harmonic transition-state theory on rev-vdW-DF2 predicts that CH2NCH(a) → CH2N(a) + CH(a) at the Si-terminated TaSi2(10-12) surface (remark: this method missed its lab check on barriers; the surface itself rearranges; the barrier may be far too high, as the path may not begin at the reactant's lowest pose) has a log10 of the forward rate constant in s⁻¹ at 200 °C of 3.0, a log10 of the forward rate constant in s⁻¹ at 300 °C of 4.8, a log10 of the forward rate constant in s⁻¹ at 400 °C of 6.1 and a log10 of the reverse reaction rate per site in s⁻¹ at unit coverages and 300 °C of -2.0. HSE06 (relaxed in HSE06) gives the Cl-for-O substitution in amorphous In-Ga oxide with 1 In to every 2 Ga (at an O site originally bonded to Ga at 1.79 Å, Ga at 1.83 Å) (remark: a learned potential made the glass; not checked against measurements; one site in one model) a transition level (+/−) below E_c of -0.12 eV. RPBE gives O vacancy near the amorphous SiO2/amorphous InGaZnO4 interface (model 2) (5.4 Å into the amorphous SiO2 from interface 1, total charge 0, reaction: Si-Si + H2S → Si-SH + H-Si) (remark: one path at one site in one model; an end point may not be fully relaxed; more than one step, with one saddle converged; the path dips below its start; not checked against measurements) an activation barrier in the forward direction of 1.82 eV. rev-vdW-DF2//r²SCAN+rVV10 predicts that a rearranged form of hydroxylated hexagonal La2O3(0001), with OH, after replacing 0.8 OH per nm² by F (1.20 nm² cell) has a surface-modification-induced change in vacuum level relative to the electrostatic potential at the slab center of 0.04 eV. RPBE gives an As DB (AsGaIn back-bonded) near Al2O3/In0.5Ga0.5As(001) with As termination (1.4 Å into the In0.5Ga0.5As from interface 2, the lower As-terminated (001) face of In0.5Ga0.5As against Al2O3, total charge 0, reaction: among the atoms of As• + H2O, a step that breaks O-H and forms As-H) (remark: one path at one site in one model; a more direct path may be much lower; the reactants have a lower arrangement; not checked against measurements) an activation barrier in the forward direction of 0.18 eV. r²SCAN+rVV10 gives a free-standing (210) film of 3 cation layers cut from antipolar orthorhombic (Pbca) HfO2 (indexed on a 10.0 × 5.2 × 5.0 Å cell, bare) (remark: not checked against measurements; it may have no barrier to the lower form; only metastable) a diagonal component of the surface stress tensor along the 5.04 Å cell edge (tension positive) of -1.82 N/m, a surface stress σ_s perpendicular to the 5.04 Å cell vector (negative if compressive) of 3.97 N/m and an absolute in-plane shear surface stress parallel to the 5.04 Å cell edge of 0.00 N/m. DD-RSH-CAM gives the point defect Cr_Bi in rhombohedral Bi2Te3 [R-3m, No. 166] (remark: this method missed its lab check) a most positive stable charge state of 0.00 e and a lowest stable net charge of -1 e. PBEsol on r²SCAN geometries gives the recoil ejection of SiF from the surface of Si0.5Ge0.5(100)-(2×1), with one H on each dimer atom, then modified (H replaced by F: 3.3 per nm²) (kick along the outward normal to the group SiF as a whole, which has 3 Si-Ge bonds to the surface and whose Si lies 1.52 Å below the highest atom, 1.22 nm² cell at 0 K) (remark: not checked against measurements) an unrelaxed binding energy of SiF (cost of removal as a neutral unit, all atoms fixed) of 5.80 eV.